DFT results

Cd5S4Se (space group Imm2), [001] axis strained uniaxially by +1.2% / PBE / calculated band gap: 1.09 eV
Ta3W3N4 (space group P4mm) / r²SCAN / calculated band gap: 0.00 eV
In3Sn (space group Cmmm), under biaxial strain of -1.5% in the (010) plane / LDA / calculated band gap: 0.00 eV; vs lab value: unstrained In3Sn (I4/mmm): band gap 0 eV (a metal, no gap)
rocksalt MgO / GW (G0W0 from PBE) / calculated band gap: 7.34 eV; vs lab value: band gap 7.8 eV (magnesia)